Simulation summary

With vdW-DF-C09, we obtain for a sheet of alpha-MoO3 (number of layers: 1) a cleavage energy of 0.5 J/m^2.

Calculations on a sheet of AlCl3 in C2/m (1 layer) with PBE0@PBE yield an ionisation energy of 9.3 eV.